DFT results

## Al2Ni3 (space group Fdd2), Co_Ni center (site 1 of 2), 1 in 18
DFT (PBEsol) results
energy of substitution: 0.55 eV

## Li3Tl (space group Fm-3m), Ge substituting for Tl, 1 in 8
r²SCAN+SOC results
remark: doubtful: it includes the strain energy of another functional's geometry
energy of substitution: -0.28 eV

## Al4AsGaP4 (space group I-4), Si_P center, 1 in 16
BLYP results
remark: doubtful: it includes the strain energy of another functional's geometry
energy of substitution: 2.42 eV

## Ag5Ca6Ir (space group C2/m), Pt_Ag center (next to 8 Ca), 1 in 15
SevenNet-l3i5 (machine-learned potential) results
energy of substitution: -1.13 eV